Computed values

Calculations on tin-site bismuth (Bi_Sn) (site 2 of 3) in ordered Sn₀.₁₈₇₅Si₀.₈₁₂₅ (Pm) (substituted fraction x = 1/6) with r²SCAN-L yield a theoretical gap between filled and empty levels of 0.000 eV.
Calculations on neutral interstitial potassium (Kᵢ) in cubic barium disilicide (24-atom simulation cell) with HSE yield a theoretical gap between filled and empty levels of 0.000 eV.
Calculations on the (10-10) surface of La3AuAl3Si2 (P-62m) (12.5 Å film) with HISS (remark: doubtful: it includes the strain energy of another functional's geometry) yield a surface energy of 0.94 J/m².
With GGA-PBEsol, we obtain for the (100) face of tantalum tungsten nitride TaWN (P4/nmm) (9.2 Å thick) a surface energy of 3.66 J/m².
With GGA-PBEsol, we obtain for a (100)-oriented intermetallic CaPtPdGa₂ surface (P4/nmm) (8.2 Å thick) a work function of 3.82 eV.
With MVS, we obtain for a (010)-oriented ordered Hf₀.₅Zr₀.₃₇₅Ti₀.₁₂₅ surface (Pmn2₁) (12.6 Å thick) a theoretical band gap of 0.00 eV.
With r²SCAN+rVV10, we obtain for Sc₄GeS₂ (P2₁/m) a density of states within about 0.4 eV of the Fermi level of 0.587 states/eV per atom.
With HSE, we obtain for a (110)-oriented intermetallic SrMg₃Cu surface (P2₁/m) (8.1 Å thick) a density of states within about 0.2 eV of the Fermi level of 0.515 states/eV per atom.
Calculations on intermetallic Ag₅Al₆ (C2/m) with EAM (force field) yield a bulk modulus of 99 GPa.
With DFT-LDA, we obtain for TaPtSe₂Te₂ (P3̄m1) a density of states within about 0.4 eV of the Fermi level of 0.401 states/eV per atom.
With DFT-LDA, we obtain for a sheet of Tl2O (R-3m) (4 layers) an ionization potential of 4.83 eV.
With GAM, we obtain for the (112̄0) face of scandium zirconium tin carbide ScZrSnC (P6₃mc) (8.3 Å thick) a density of states within about 0.2 eV of the Fermi level of 0.594 states/eV per atom.
Calculations on tellurium-site iodine (I_Te) in Ba₂AuTe₂F₂ (P4̄m2) (substituted fraction x = 1/8) with r²SCAN yield a lattice constant a of 4.622 Å, a lattice constant c of 8.926 Å, a mean distance from the doped site to its 2 nearest neighbours of 3.400 Å and a change in volume per atom of 1.913 %.
With r²SCAN+D3(BJ), we obtain for an atomically thin sheet of TaGeTe₄ (Cmc2₁) (2-layer) a cleavage energy of 0.40 J/m².
Calculations on a (110)-oriented intermetallic Ta₈Ir surface (I4/mmm) (20.5 Å thick) with HSE yield a density of states within about 0.2 eV of the Fermi level of 0.735 states/eV per atom.
With HISS+SOC, we obtain for HfZrBi (Pnma) a density of states within about 0.4 eV of the Fermi level of 0.537 states/eV per atom.
With GGA-PBEsol, we obtain for the potassium copper silver antimonide K₄CuAgSb₂ (C2/m) a mean electron mass of 0.39 electron masses.
Calculations on BaSrMgS₂Br₂ (Cmcm) with GGA-PBEsol yield an energy of mixing from Ba2MgS2Br2 and Sr2MgS2Br2 in the I4/mmm structure of 3.517 meV/atom.
Calculations on an atomically thin sheet of magnesium iodide (P3m1) (4-layer) with rVV10 yield a hole mass (harmonic mean over directions) of 2.659 m_e.
With GGA-PBEsol, we obtain for a (110)-oriented intermetallic Hf₂Pt₂GaBi surface (I4̄2d) (4.5 Å thick) a work function of 4.11 eV.
Calculations on the (112̄0) face of scandium indium nitride ScIn₂N₃ (P3m1) (7.0 Å thick) with PET-MAD-S 1.6 (machine-learned potential) yield a surface energy of 1.53 J/m².
With r²SCAN, we obtain for a neutral B vacancy in Y2Pt2Pd4B (I4/mmm) (36-atom cell) a mean outward shift of the defect site's first shell of neighbours of -0.069 Å and a largest shift of a host atom of 0.098 Å.
With GGA-PBEsol, we obtain for a neutral magnesium interstitial (Mgᵢ) in intermetallic Mg₄Pd₂Sn₅ (P2/m) (33-atom simulation cell) a density of states within about 0.4 eV of the Fermi level of 0.405 states/eV per atom.
Calculations on Ti2Co2Al (P4/mbm) with EAM (force field) (remark: doubtful: it relaxed to a cell whose proportions differ from the given one's by over 8%) yield a bulk modulus of 102 GPa.
Calculations on an atomically thin sheet of niobium cobalt telluride NbCo₂Te₃ (P2₁/m) (1 ML) with DFT-LDA yield a work function of 4.60 eV.
With vdW-DF, we obtain for Ba3Al2SnO9 (P-3m1) (remark: doubtful: it includes the strain energy of another functional's geometry) an energy of formation of -2.69 eV per atom.
With HSE06+D3(BJ), we obtain for a sheet of PdGeSe4 (P2/m) (1 layer) an ionization potential of 6.11 eV.
Calculations on a (112̄0)-oriented intermetallic Co₃Ni surface (R3̄m) (3.7 Å thick) with HSE yield a net moment of 1.75 μB per atom.
With vdW-DF3-opt1, we obtain for the (100) face of calcium magnesium selenide Ca₂MgSe₃ (Immm) (4.0 Å thick) an ionization potential of 5.09 eV.
With r²SCAN, we obtain for a (010)-oriented ordered Ga₀.₅Al₀.₅As₀.₅Sb₀.₅ surface (Cm) (5.3 Å thick) a mean distance to the nearest neighbour of 2.662 Å, a distance between the film's outermost nuclei of 3.643 Å and a shortest distance between two atoms of 2.555 Å.
Calculations on the (112̄0) face of hafnium carbide Hf₃C₂ (R3̄m) (6.5 Å thick) with HSE yield a work function of 3.21 eV.
With HSE, we obtain for a (100)-oriented slab of intermetallic CaMg₂Cu₄ (slab thickness of about 8 Å, indexed in the ordered cell, Cu atoms nearest the surface replaced with Ni) (remark: doubtful) a density of states within about 0.2 eV of the Fermi level of 0.382 states/eV per atom.